Simulation summary

## reaction Rh(acac)(cod)* → Rh(CH3C(O)CHC(CH2)O)(cod)* + H* on Rh(111) precovered with 15.9 Zn per nm², 1.57 nm² cell, acac: acetylacetonate, cod: 1,5-cyclooctadiene
RPBE//rev-vdW-DF2 results
remark: it binds differently on the clean surface
ΔEa,app (covered − clean), with gas-phase reference states: 1.89 eV

## CH₃CH(CH₃)OH* dissociation to CH₃CH(CH₂)OH* + H* on C₆H₆/Mo(110) with 1.7 C₆H₆ species/nm², 1.75 nm² surface supercell
rev-vdW-DF2 results
remark: this method missed its lab check on clean surfaces' barriers; the clean surface's cell may differ in width
ΔEa,app (covered − clean), with gas-phase reference states: 0.44 eV

## dissociation of adsorbed HCOOH to adsorbed HCOO and H on Ru(101̄5) with 1.8 preadsorbed acetylacetonate ligands per nm², 1.69 nm² cell, acac: acetylacetonate
RPBE//rev-vdW-DF2 results
remark: the barrier may be far too high, as the path may not begin at the reactant's lowest pose; the clean surface's value is doubtful; the clean surface's cell may differ in width
ΔEa,app (covered − clean), with gas-phase reference states: 0.08 eV

## the reaction SiH2Cl2* → SiH2Cl* + Cl* on Si-terminated TaSi2(10-12) precovered with 9.2 Cl per nm², 1.53 nm² cell
RPBE//rev-vdW-DF2 results
remark: the layer has a lower arrangement that the search missed; the surface itself rearranges; counts from the reactant's rearranged layer; the top may be too high, as its layer is in a higher form than the reactant's; may include a further rebuilding of the surface; the layer is metastable; only an estimate, as no saddle converged; it binds differently on the clean surface
ΔEa,app (covered − clean), with gas-phase reference states: 3.93 eV